Relaxed structures from a DFT study of Pt on Ge's site at the 30° Shockley partial in Ge (Fd-3m)

They can include metastable forms and reference structures, such as a clean host or a free molecule. Learned potentials proposed many of the starting structures, and made any amorphous part.

The defect in the dipole's cell (Ge575Pt), relaxed in r2SCAN:
576
Lattice="21.4749 -19.7064 0.976 20.3655 19.7064 -0.8394 0 0 16.0607" pbc="T T T"
Ge 12.513 9.426 -0.335
Ge 28.772 10.243 -0.284
Ge 17.223 6.146 -0.162
Ge 26.491 6.963 -0.182
Ge 19.524 9.417 -0.151
Ge 26.469 9.411 -0.196
Ge 14.848 10.252 -0.225
Ge 14.869 12.729 -0.211
Ge 17.278 3.687 -0.09
Ge 24.241 3.684 -0.068
Ge 24.186 6.138 -0.13
Ge 19.545 6.959 -0.131
Ge 21.845 10.233 -0.146
Ge 21.852 12.692 -0.12
Ge 17.215 13.524 -0.136
Ge 24.168 13.512 -0.146
Ge 17.272 15.986 -0.064
Ge 24.206 15.969 -0.082
Ge 21.94 2.859 -0.044
Ge 19.614 16.81 -0.035
Ge 19.751 -0.417 0.092
Ge 15.201 0.404 0.076
Ge 22.052 0.403 0.073
Ge 19.889 -2.873 0.197
Ge 12.937 -0.432 0.154
Ge 12.971 -2.904 0.286
Ge 26.881 -2.869 0.288
Ge 29.326 -6.949 0.436
Ge 10.747 -6.307 0.456
Ge 31.66 -6.095 0.54
Ge 10.742 -3.9 0.457
Ge 31.665 -3.6 0.49
Ge 8.411 -7.03 0.58
Ge 6.143 -2.898 0.697
Ge 34.03 -2.826 0.865
Ge 6.208 -0.412 0.872
Ge 3.953 0.428 0.965
Ge 41.269 -0.422 1.081
Ge 38.973 0.418 1.128
Ge 4.234 2.886 1.196
Ge 34.23 -0.372 1.302
Ge 6.603 3.687 1.279
Ge 6.648 6.155 1.368
Ge 34.552 3.766 1.485
Ge 34.578 6.203 1.534
Ge 8.996 6.94 1.582
Ge 11.345 10.27 1.645
Ge 32.246 2.996 1.721
Ge 13.711 6.138 1.749
Ge 29.953 6.998 1.672
Ge 29.942 9.44 1.692
Ge 9.603 -0.656 1.792
Ge 11.436 2.809 1.754
Ge 13.755 3.671 1.835
Ge 27.656 6.162 1.82
Ge 16.039 6.964 1.826
Ge 16.025 9.431 1.798
Ge 25.312 10.227 1.821
Ge 25.312 12.676 1.842
Ge 18.457 2.863 1.944
Ge 25.405 2.868 1.948
Ge 27.692 3.713 1.889
Ge 20.711 6.136 1.887
Ge 23.024 6.954 1.878
Ge 23 9.409 1.86
Ge 18.357 10.24 1.851
Ge 18.372 12.702 1.876
Ge 20.7 13.519 1.895
Ge 23.075 16.806 1.948
Ge 20.769 3.68 1.952
Ge 20.752 15.978 1.964
Ge 16.29 -0.421 2.137
Ge 23.228 -0.419 2.091
Ge 30.064 -0.395 2.083
Ge 11.751 0.381 2.134
Ge 18.59 0.407 2.099
Ge 25.515 0.412 2.071
Ge 18.759 -16.82 2.178
Ge 21.083 -15.99 2.16
Ge 21.134 -13.531 2.24
Ge 21.065 -3.693 2.216
Ge 16.422 -2.878 2.228
Ge 23.377 -2.873 2.227
Ge 16.521 -12.692 2.298
Ge 23.461 -12.711 2.26
Ge 16.522 -10.242 2.328
Ge 23.477 -10.249 2.296
Ge 18.834 -9.422 2.29
Ge 25.807 -9.435 2.347
Ge 18.81 -6.968 2.28
Ge 25.795 -6.971 2.33
Ge 14.172 -6.171 2.344
Ge 21.123 -6.149 2.272
Ge 14.13 -3.715 2.291
Ge 28.08 -3.683 2.338
Ge 28.123 -6.148 2.415
Ge 9.583 -3.014 2.431
Ge 30.399 -2.823 2.422
Ge 32.223 0.64 2.36
Ge 30.492 -10.279 2.515
Ge 11.894 -9.47 2.451
Ge 11.882 -7.028 2.475
Ge 32.841 -6.95 2.579
Ge 7.255 -6.222 2.608
Ge 7.278 -3.783 2.651
Ge 35.189 -6.16 2.772
Ge 35.238 -3.693 2.85
Ge 7.58 0.372 2.798
Ge 37.606 -2.894 2.933
Ge 2.829 -0.426 2.958
Ge 0.543 0.417 3.009
Ge 37.886 -0.435 3.142
Ge 35.628 0.405 3.218
Ge 7.801 2.822 3.269
Ge 35.697 2.887 3.431
Ge 10.175 6.08 3.626
Ge 33.426 7.011 3.561
Ge 10.172 3.582 3.687
Ge 31.095 3.883 3.696
Ge 31.089 6.289 3.694
Ge 12.51 6.939 3.729
Ge 12.513 9.424 3.682
Ge 28.787 10.233 3.732
Ge 26.499 6.972 3.836
Ge 26.474 9.421 3.82
Ge 14.851 10.241 3.796
Ge 14.875 12.711 3.817
Ge 14.95 2.855 3.889
Ge 28.864 2.893 3.884
Ge 17.271 3.682 3.929
Ge 17.215 6.145 3.855
Ge 24.194 6.141 3.886
Ge 19.539 6.957 3.885
Ge 19.522 9.417 3.863
Ge 21.843 10.235 3.869
Ge 21.857 12.695 3.893
Ge 17.214 13.518 3.888
Ge 24.177 13.514 3.866
Ge 24.224 15.973 3.927
Ge 21.945 2.862 3.973
Ge 24.246 3.685 3.951
Ge 17.272 15.979 3.964
Ge 19.609 16.807 3.988
Ge 19.787 -0.414 4.105
Ge 26.636 -0.413 4.115
Ge 15.079 0.401 4.127
Ge 22.08 0.408 4.094
Ge 28.9 0.423 4.059
Ge 22.219 -16.818 4.159
Ge 17.634 -15.98 4.211
Ge 24.56 -15.989 4.187
Ge 17.594 -3.697 4.237
Ge 19.896 -2.87 4.213
Ge 12.77 -0.457 4.233
Ge 17.67 -13.523 4.285
Ge 24.618 -13.527 4.271
Ge 19.985 -12.703 4.258
Ge 26.958 -12.716 4.34
Ge 19.992 -10.244 4.294
Ge 15.366 -9.424 4.346
Ge 22.312 -9.427 4.3
Ge 15.345 -6.974 4.341
Ge 22.291 -6.968 4.289
Ge 17.65 -6.15 4.289
Ge 24.613 -6.154 4.321
Ge 24.558 -3.696 4.258
Ge 12.973 -2.905 4.308
Ge 26.873 -2.863 4.304
Ge 13.067 -10.266 4.429
Ge 26.984 -10.245 4.368
Ge 29.333 -6.948 4.447
Ge 29.324 -9.432 4.493
Ge 10.701 -6.178 4.481
Ge 31.671 -6.093 4.546
Ge 10.685 -3.714 4.489
Ge 31.685 -3.6 4.488
Ge 8.407 -7.026 4.597
Ge 6.186 -2.931 4.704
Ge 6.4 -0.462 4.817
Ge 34.079 -2.855 4.857
Ge 4.097 0.406 4.927
Ge 32.314 0.635 4.928
Ge 41.242 -0.427 5.144
Ge 34.461 -0.42 5.206
Ge 38.964 0.417 5.203
Ge 4.255 2.875 5.199
Ge 6.616 3.677 5.274
Ge 6.656 6.149 5.372
Ge 34.588 3.778 5.462
Ge 34.592 6.213 5.539
Ge 32.295 2.989 5.595
Ge 9.001 6.939 5.591
Ge 29.95 7.019 5.74
Ge 29.942 9.453 5.736
Ge 11.344 10.273 5.66
Ge 11.403 2.791 5.785
Ge 13.699 6.126 5.771
Ge 27.659 6.158 5.837
Ge 16.031 6.954 5.847
Ge 16.024 9.422 5.82
Ge 25.31 10.226 5.838
Ge 13.736 3.653 5.856
Ge 27.704 3.705 5.889
Ge 20.713 6.139 5.902
Ge 23.026 6.955 5.892
Ge 22.999 9.409 5.874
Ge 18.356 10.232 5.868
Ge 18.378 12.693 5.892
Ge 25.306 12.674 5.864
Ge 20.705 13.516 5.909
Ge 30.279 -0.357 5.969
Ge 18.461 2.866 5.958
Ge 25.413 2.866 5.966
Ge 20.771 3.683 5.967
Ge 20.761 15.975 5.976
Ge 23.088 16.807 5.957
Ge 16.326 -0.421 6.109
Ge 23.229 -0.417 6.131
Ge 18.616 0.411 6.091
Ge 25.52 0.411 6.12
Ge 18.759 -16.816 6.199
Ge 21.082 -15.983 6.183
Ge 21.067 -3.69 6.235
Ge 16.427 -2.877 6.236
Ge 23.378 -2.872 6.245
Ge 21.134 -13.524 6.259
Ge 16.532 -12.683 6.307
Ge 23.46 -12.701 6.279
Ge 16.527 -10.234 6.343
Ge 23.481 -10.239 6.312
Ge 18.838 -9.418 6.307
Ge 18.812 -6.964 6.3
Ge 25.807 -6.958 6.343
Ge 21.124 -6.146 6.29
Ge 14.136 -3.715 6.313
Ge 28.106 -3.659 6.344
Ge 11.575 0.354 6.257
Ge 11.896 -9.465 6.44
Ge 25.812 -9.424 6.364
Ge 11.887 -7.029 6.441
Ge 14.179 -6.169 6.353
Ge 28.139 -6.131 6.423
Ge 30.44 -2.797 6.415
Ge 30.493 -10.28 6.529
Ge 32.837 -6.946 6.597
Ge 7.249 -6.232 6.633
Ge 9.55 -3.004 6.58
Ge 7.255 -3.793 6.702
Ge 35.186 -6.163 6.793
Ge 35.235 -3.698 6.873
Ge 2.905 -0.425 6.923
Ge 7.391 0.41 6.922
Ge 37.594 -2.888 6.955
Ge 0.622 0.418 6.986
Ge 37.785 -0.419 7.192
Ge 9.529 -0.651 7.254
Ge 35.503 0.454 7.272
Ge 7.764 2.845 7.303
Ge 35.669 2.92 7.45
Ge 10.165 6.086 7.646
Ge 33.434 7.012 7.571
Ge 10.153 3.591 7.708
Ge 31.163 3.707 7.68
Ge 31.141 6.163 7.692
Ge 12.503 6.943 7.746
Ge 12.511 9.429 7.698
Ge 26.494 6.963 7.849
Ge 26.47 9.411 7.835
Ge 14.85 10.244 7.815
Ge 28.775 10.239 7.757
Ge 14.875 12.716 7.836
Ge 14.963 2.854 7.901
Ge 28.878 2.893 7.886
Ge 17.277 3.689 7.943
Ge 17.222 6.148 7.871
Ge 24.189 6.138 7.903
Ge 19.544 6.96 7.901
Ge 19.523 9.419 7.882
Ge 21.844 10.235 7.886
Ge 21.851 12.693 7.912
Ge 17.218 13.517 7.899
Ge 24.167 13.513 7.886
Ge 29.104 0.448 8.004
Ge 21.943 2.86 7.988
Ge 24.245 3.683 7.963
Ge 17.281 15.977 7.972
Ge 24.204 15.97 7.95
Ge 19.622 16.808 7.999
Ge 19.759 -0.413 8.134
Ge 26.791 -0.404 8.095
Ge 15.197 0.404 8.11
Ge 22.064 0.406 8.123
Ge 22.237 -16.817 8.167
Ge 17.624 -15.98 8.229
Ge 24.575 -15.989 8.192
Ge 19.893 -2.869 8.23
Ge 12.934 -0.432 8.186
Ge 17.666 -13.521 8.301
Ge 24.626 -13.527 8.279
Ge 19.983 -12.701 8.276
Ge 19.996 -10.242 8.309
Ge 22.316 -9.422 8.316
Ge 22.301 -6.962 8.303
Ge 17.642 -6.148 8.306
Ge 24.624 -6.145 8.334
Ge 17.589 -3.692 8.254
Ge 24.575 -3.684 8.269
Ge 12.97 -2.904 8.318
Ge 26.899 -2.859 8.315
Ge 26.966 -12.721 8.35
Ge 13.052 -10.248 8.443
Ge 26.988 -10.248 8.381
Ge 15.362 -9.428 8.362
Ge 15.336 -6.977 8.358
Ge 29.325 -9.43 8.506
Ge 29.332 -6.944 8.462
Ge 10.747 -6.307 8.489
Ge 10.741 -3.9 8.489
Ge 31.676 -3.583 8.506
Ge 8.412 -7.033 8.617
Ge 31.666 -6.081 8.563
Ge 6.142 -2.899 8.729
Ge 34.062 -2.84 8.869
Ge 6.203 -0.412 8.904
Ge 3.947 0.427 8.998
Ge 41.31 -0.426 9.121
Ge 39.031 0.416 9.168
Ge 4.233 2.886 9.227
Ge 34.353 -0.398 9.258
Ge 6.602 3.688 9.31
Ge 6.648 6.156 9.399
Ge 34.574 3.775 9.503
Ge 34.593 6.209 9.555
Ge 8.996 6.943 9.612
Ge 32.282 2.979 9.71
Ge 29.968 6.979 9.717
Ge 29.949 9.425 9.735
Ge 11.344 10.281 9.677
Ge 9.599 -0.656 9.822
Ge 11.433 2.81 9.785
Ge 13.71 6.139 9.78
Ge 27.666 6.153 9.842
Ge 16.026 9.429 9.837
Ge 13.753 3.672 9.866
Ge 27.709 3.703 9.897
Ge 20.711 6.137 9.918
Ge 16.038 6.963 9.861
Ge 23.025 6.954 9.909
Ge 23.001 9.409 9.89
Ge 18.356 10.24 9.885
Ge 25.313 10.226 9.852
Ge 18.372 12.702 9.912
Ge 25.312 12.675 9.874
Ge 20.7 13.518 9.929
Ge 18.458 2.863 9.975
Ge 25.422 2.864 9.97
Ge 20.77 3.681 9.982
Ge 20.752 15.977 10.001
Ge 23.075 16.807 9.982
Ge 23.292 -0.41 10.123
Ge 30.201 -0.358 10.096
Ge 18.587 0.408 10.131
Ge 25.609 0.413 10.102
Ge 18.769 -16.818 10.206
Ge 21.09 -15.986 10.191
Ge 21.076 -3.685 10.246
Ge 16.287 -0.421 10.169
Ge 11.747 0.382 10.165
Ge 21.138 -13.527 10.272
Ge 16.531 -12.683 10.327
Ge 23.465 -12.707 10.291
Ge 23.482 -10.244 10.326
Ge 18.84 -9.416 10.32
Ge 18.817 -6.962 10.31
Ge 21.131 -6.142 10.302
Ge 14.129 -3.715 10.323
Ge 16.422 -2.878 10.259
Ge 23.391 -2.866 10.256
Ge 32.411 0.631 10.324
Ge 16.529 -10.235 10.357
Ge 25.811 -9.428 10.377
Ge 25.803 -6.963 10.358
Ge 14.172 -6.171 10.376
Ge 28.132 -6.139 10.441
Ge 28.103 -3.671 10.362
Ge 30.424 -2.804 10.448
Ge 30.492 -10.274 10.545
Ge 11.896 -9.47 10.484
Ge 11.882 -7.029 10.509
Ge 9.582 -3.014 10.462
Ge 32.836 -6.935 10.613
Ge 7.255 -6.222 10.641
Ge 7.277 -3.782 10.683
Ge 35.184 -6.146 10.81
Ge 7.577 0.373 10.828
Ge 35.228 -3.672 10.884
Ge 37.61 -2.895 10.964
Ge 2.833 -0.426 11.001
Ge 0.549 0.416 11.056
Ge 37.934 -0.444 11.175
Ge 35.686 0.394 11.205
Ge 7.801 2.823 11.299
Ge 35.705 2.87 11.444
Ge 33.428 6.996 11.587
Ge 10.171 3.584 11.717
Ge 31.116 3.806 11.721
Ge 10.175 6.082 11.656
Ge 31.111 6.234 11.738
Ge 12.512 9.429 11.712
Ge 12.509 6.942 11.759
Ge 26.476 9.414 11.848
Ge 14.847 10.249 11.831
Ge 28.788 10.228 11.763
Ge 14.949 2.854 11.918
Ge 28.858 2.9 11.904
Ge 17.216 6.142 11.886
Ge 24.198 6.137 11.913
Ge 19.539 6.957 11.916
Ge 26.504 6.964 11.859
Ge 19.523 9.417 11.895
Ge 21.844 10.235 11.9
Ge 14.867 12.725 11.852
Ge 21.858 12.694 11.924
Ge 17.21 13.522 11.923
Ge 24.177 13.514 11.898
Ge 21.952 2.862 12
Ge 17.27 3.681 11.959
Ge 24.255 3.682 11.974
Ge 17.263 15.983 12.001
Ge 24.225 15.973 11.959
Ge 19.603 16.808 12.023
Ge 19.797 -0.415 12.127
Ge 22.097 0.407 12.108
Ge 29.064 0.458 12.131
Ge 22.221 -16.818 12.192
Ge 17.635 -15.98 12.238
Ge 24.56 -15.988 12.22
Ge 19.898 -2.871 12.24
Ge 26.754 -0.399 12.164
Ge 15.074 0.401 12.156
Ge 17.671 -13.526 12.314
Ge 24.619 -13.526 12.302
Ge 19.986 -12.701 12.29
Ge 19.994 -10.242 12.324
Ge 22.316 -9.422 12.331
Ge 22.299 -6.962 12.319
Ge 17.649 -6.153 12.318
Ge 17.595 -3.698 12.266
Ge 24.576 -3.682 12.286
Ge 12.972 -2.906 12.339
Ge 26.901 -2.855 12.335
Ge 12.767 -0.457 12.263
Ge 26.959 -12.715 12.372
Ge 26.985 -10.244 12.399
Ge 15.365 -9.431 12.376
Ge 15.344 -6.979 12.371
Ge 24.623 -6.144 12.35
Ge 13.066 -10.276 12.46
Ge 29.322 -9.43 12.524
Ge 29.329 -6.945 12.478
Ge 10.7 -6.179 12.512
Ge 10.684 -3.715 12.52
Ge 31.662 -3.586 12.528
Ge 8.407 -7.029 12.629
Ge 31.66 -6.083 12.585
Ge 6.185 -2.928 12.735
Pt 32.081 0.523 12.796
Ge 34.022 -2.788 12.86
Ge 6.402 -0.461 12.851
Ge 4.1 0.406 12.964
Ge 34.308 -0.285 13.114
Ge 41.231 -0.427 13.191
Ge 4.256 2.876 13.231
Ge 38.946 0.418 13.253
Ge 6.617 3.678 13.305
Ge 6.657 6.15 13.403
Ge 34.541 3.687 13.486
Ge 32.247 2.804 13.649
Ge 34.556 6.156 13.568
Ge 9.002 6.941 13.622
Ge 11.345 10.276 13.692
Ge 11.404 2.792 13.814
Ge 13.7 6.127 13.799
Ge 29.954 6.997 13.764
Ge 16.024 9.422 13.847
Ge 29.943 9.439 13.764
Ge 13.736 3.653 13.885
Ge 27.704 3.703 13.921
Ge 20.714 6.137 13.929
Ge 27.656 6.154 13.867
Ge 16.031 6.954 13.876
Ge 23.027 6.953 13.918
Ge 23 9.407 13.903
Ge 18.356 10.233 13.898
Ge 25.311 10.223 13.865
Ge 18.377 12.695 13.922
Ge 25.307 12.671 13.893
Ge 20.705 13.516 13.94
Ge 18.462 2.863 13.985
Ge 25.413 2.868 13.996
Ge 20.773 3.681 13.993
Ge 20.76 15.976 14.007
Ge 23.086 16.807 13.988
Ge 16.326 -0.422 14.133
Ge 23.236 -0.42 14.145
Ge 18.616 0.409 14.11
Ge 25.532 0.411 14.127
Ge 18.753 -16.815 14.231
Ge 21.079 -15.983 14.215
Ge 30.336 -0.274 14.248
Ge 21.134 -13.524 14.291
Ge 16.507 -12.722 14.338
Ge 23.461 -12.7 14.31
Ge 23.483 -10.237 14.342
Ge 18.827 -9.434 14.337
Ge 18.805 -6.975 14.329
Ge 21.12 -6.153 14.319
Ge 14.135 -3.717 14.343
Ge 21.065 -3.694 14.262
Ge 16.427 -2.879 14.264
Ge 23.378 -2.875 14.271
Ge 11.577 0.355 14.287
Ge 16.511 -10.261 14.372
Ge 25.815 -9.42 14.394
Ge 25.81 -6.95 14.375
Ge 14.177 -6.173 14.383
Ge 28.115 -3.643 14.382
Ge 11.895 -9.473 14.47
Ge 11.886 -7.034 14.471
Ge 28.145 -6.123 14.459
Ge 30.454 -2.766 14.48
Ge 30.493 -10.278 14.559
Ge 32.83 -6.941 14.627
Ge 9.55 -3.003 14.61
Ge 7.248 -6.229 14.66
Ge 7.255 -3.791 14.731
Ge 35.167 -6.122 14.814
Ge 35.199 -3.634 14.894
Ge 37.572 -2.876 14.984
Ge 2.901 -0.425 14.958
Ge 0.616 0.417 15.025
Ge 7.396 0.411 14.952
Ge 37.681 -0.402 15.21
Ge 9.532 -0.65 15.285
Ge 35.347 0.464 15.296
Ge 7.766 2.845 15.333
Ge 35.648 2.913 15.496
Ge 33.421 6.989 15.602
Ge 10.155 3.591 15.739
Ge 31.15 3.661 15.716
Ge 10.167 6.086 15.675
Ge 31.129 6.139 15.723
Ge 12.505 6.941 15.775
Ge 14.964 2.853 15.929
Ge 28.848 2.9 15.944
Ge 28.964 0.45 16.107
Ge 22.235 -16.817 16.199
Ge 24.573 -15.989 16.223
Ge 26.691 -0.42 16.15
Ge 17.61 -15.988 16.262
Ge 17.656 -13.531 16.334
Ge 24.625 -13.528 16.31
Ge 19.975 -12.707 16.306
Ge 19.99 -10.249 16.34
Ge 22.31 -9.428 16.346
Ge 22.293 -6.97 16.334
Ge 17.638 -6.154 16.335
Ge 17.586 -3.696 16.282
Ge 24.56 -3.695 16.301
Ge 26.966 -12.723 16.381
Ge 26.986 -10.25 16.412
Ge 15.356 -9.44 16.391
Ge 15.331 -6.985 16.387
Ge 24.616 -6.153 16.365
Ge 13.046 -10.263 16.471
Ge 29.322 -9.434 16.538
